DFT results

BaRu2Sb2 (I4/mmm, no. 139) by PBEsol -> calculated band gap 0.00 eV
Zr3Pt2NiGe3 (P3m1), +1% biaxial strain in the (11-20) plane by HSE06 -> calculated band gap 1.05 eV